Simulation summary

Q: What does scalar-relativistic r2SCAN give for a free pair of neutral tantalum and lead atoms (collision: head-on, energy: CM frame, electronic state: lowest found) (remark: not checked against measurements; lacks spin-orbit coupling, which matters here)?
A: The minimum approach distance at an energy of 1 eV is 2.106 Å, the minimum approach distance at an energy of 3 eV is 2.007 Å, the minimum approach distance at an energy of 10 eV is 1.817 Å, the minimum approach distance at an energy of 30 eV is 1.577 Å and the minimum approach distance at an energy of 100 eV is 1.287 Å.

Q: What does r2SCAN molecular dynamics give for the recoil ejection of TiO from the surface of initially bare TiN(100), then modified (N replaced by O: 11.2 per nm²) (kick along the outward normal to the group TiO as a whole with ligands that it shared with its neighbours, which has 4 Ti-O and 3 O-Ti bonds to the surface and whose Ti lies 0.88 Å below the highest atom, 0.71 nm² cell at 0 K, one trajectory after a recoil of 7.328 eV, the departing fragment being the kicked atoms with any ligands that hung on them, less any that have broken away)?
A: The normal kinetic energy of the departing fragment at 12.82 fs is 5.85 eV, the normal kinetic energy of the departing fragment at 25.28 fs is 4.07 eV, the normal kinetic energy of the departing fragment at 41.71 fs is 2.36 eV, the normal kinetic energy of the departing fragment at 63.97 fs is 0.81 eV, the normal kinetic energy of the departing fragment at 111.15 fs is 0.48 eV and the normal kinetic energy of the departing fragment at 167.29 fs is 0.10 eV.

Q: What does rev-vdW-DF2//r2SCAN+rVV10 give for the reaction O-H* + O-Ta(NtBu)(NEt2)2* → (O)2Ta(NtBu)(NEt2)* + HNEt2 (later ligand exchange; following O-H* + Ta(NtBu)(NEt2)3 → O-Ta(NtBu)(NEt2)2* + HNEt2; the grafted Ta is bonded to one O and one OH of the surface) on hydroxylated hexagonal La2O3(0001), with 10.0 OH per nm² (1.20 nm² cell) (remark: r2SCAN+rVV10 missed its lab check on barriers; may be largely strain; other bonds change too)?
A: The Ea is 0.39 eV and the reverse activation barrier measured from the adsorbed final state is 0.25 eV.

Q: What does ωB97M-V/SMD//B3LYP-D4 give for the aqueous-phase reaction of OH⁻ with GeH2(GeH3)-GeH3 (Ge cluster model) that breaks the Ge-Ge bond (no further explicit waters, etchant at 1 mol/L, an alternative to the lowest path found, direct path with no adduct) (remark: this method missed its lab check; with so few waters the barrier may be far off; ωB97M-V's barriers for Ge and SiGe are far above those from measured etch rates)?
A: The Δ‡G at 25 °C (greatest increase from the reactants or any preceding local minimum) is 75.6 kJ mol⁻¹.

Q: What does rev-vdW-DF2 give for the splitting of surface-bound CH3CH2OH into surface-bound CH3CHOH and one hydrogen adatom on iridium (111) precovered with methylcyclopentadienyl at an areal density of 1.9 nm⁻² (cell cross-section 1.61 nm^2) (remark: not checked against measurements)?
A: The ΔE of reaction with adsorbates at infinite separation is -0.18 eV.

Q: What does r2SCAN on HSE06 geometries give for a pair made of F incorporated on the O sublattice and F incorporated on the O sublattice (FO–FO) in hafnia (Pca21) (q = +1, S = 1/2, 3-fold and 3-fold coordinated O sites with mean Hf–O distances of 2.10 and 2.10 Å, approximate C1 symmetry) (remark: this charge is never the stable one; the electron may be partly the host's own)?
A: The integrated spin density summed over all F sites is 0.08 electrons, the integrated spin density summed over all Hf sites is 0.62 electrons and the integrated spin density summed over all O sites is 0.30 electrons.

Q: What does RPBE on rescaled r2SCAN geometries give for the C–vacancy complex in osmium (P63/mmc) (vacancies in thermal equilibrium, CH4 and H2 partial pressures of 1 bar each, neglecting compound formation) (remark: not checked against measurements)?
A: The base-10 logarithm of the solid solubility of carbon at 100 °C in atoms per matrix atom is -67.2, the base-10 logarithm of the solid solubility of carbon at 400 °C in atoms per matrix atom is -34.5 and the base-10 logarithm of the solid solubility of carbon at 800 °C in atoms per matrix atom is -19.2.

Q: What does CCSD(T)//ωB97X-D3(BJ) give for the gas-phase protolysis GaF3 + H2O2 → Ga(OOH)F2 + HF?
A: The H(products) − H(reactants) at 298 K is 15.4 kJ mol⁻¹.

Q: What does optB86b-vdW on r2SCAN geometries give for La migration by the vacancy mechanism in NbB2 (P6/mmm) (on Nb's site, paired with a vacancy of Nb) (remark: not checked against measurements)?
A: The binding energy of the solute–vacancy pair (positive values mean binding) is 0.02 eV.

Q: What does r2SCAN on r2SCAN+rVV10 geometries give for an N atom (in C16H41HfN4; bonded to H, 2 C and Hf) of reacted Hf(NEt2)4 (turned into C16H41HfN4 (with H from the slab, on O)) on Si(100)-(2×1) with every dimer capped by one OH and one H, the OH groups aligned on one side of the row (coverage 0.42 × 10¹⁴ cm⁻²) (remark: the surface is metastable, as it has a lower form; other products may be lower)?
A: The atoms-in-molecules (AIM) charge on N in the ground state is -1.15 e, the net Bader charge of the core-ionized nitrogen atom, core-hole charge included is -1.21 e and the gain in QTAIM electron population of the adsorbate due to the core hole (exaggerates the charge transfer) is 0.10.

Task: estimate the HSE result for a pair made of Ga incorporated on the Al sublattice and Zn incorporated on the Al sublattice (GaAl–ZnAl) in aluminum nitride (charge +1, spin 1, about Cs symmetry, nucleus: Al with 4 N at 1.87 to 1.90 Å, 3.75 Å from the atom with the most spin, mean of 2 alike) (remark: the isotropic part lacks core polarization).
Answer: a_iso(²⁷Al) -12.5 MHz and ²⁷Al dipolar hyperfine coupling b (A∥ = a_iso + 2b) 0.63 MHz

Task: estimate the r2SCAN on HSE06 geometries result for Cu on Zn's site next to S on O's site in wurtzite ZnO (P63mc) (charge +1, spin 1, about Cs symmetry, nucleus: O with 1 Cu at 1.88 Å and 3 Zn at 1.98 to 2.02 Å, 1.88 Å from the atom with the most spin, mean of 2 alike) (remark: another electronic state than HSE06's).
Answer: ¹⁷O quadrupole coupling constant -1.62 MHz and integrated spin magnetization in the atom's Voronoi volume 0.154 electrons

Q: What does PBEsol on HSE06 geometries give for a pair made of Y incorporated on the Zr sublattice and the O vacancy (YZr–VO) in zircon (ZrSiO4) (charge 0, spin 1/2, about Cs symmetry, nucleus: Y with 7 O at 2.17 to 2.37 Å, part of the defect, 3.7 Å from the atom with the most spin) (remark: this charge is never the stable one; the isotropic part lacks core polarization)?
A: The ⁸⁹Y Fermi contact coupling a_iso is -11.0 MHz and the ⁸⁹Y dipolar hyperfine coupling constant T (A∥ = A_iso + 2T) is -2.21 MHz.

Task: estimate the HSE result for an Al interstitial defect (Al_i) in Bi3 Sb1 Te6 (R-3m) (chemically ordered alloy) (remark: a lower state may be missing; spin-orbit coupling matters here, and is left out; this method missed its lab check).
Answer: (+/3+) charge transition level above the VBM 0.40 eV

Q: What does r2SCAN+rVV10 give for a RuAl(001)/KNbO3(001)/RuAl(001) capacitor (P4mm film, Ru-terminated electrodes) under short-circuit boundary conditions (16 cation planes thick, NbO2 bottom and KO top terminations, RuAl electrodes in the CsCl structure coherently strained to the film, atomically sharp monodomain model) (remark: not checked against measurements; the electrode is strained by up to 5.8%; sensitive to the k-mesh; carriers spilled into the film in r2SCAN+rVV10, so barriers and fields reflect a pinned band edge, not the interface)?
A: The ΦBn(P↑) − ΦBn(P↓), averaged over both interfaces is 0.23 eV.

Q: What does HSE give for Ti on Zr's site in ZrO2 (Pca21) (remark: this charge state isn't settled)?
A: The nearest-neighbour Ti–O distance, charge state -4 is 2.15 Å and the off-centre displacement of the Ti atom at charge -4 is 0.09 Å.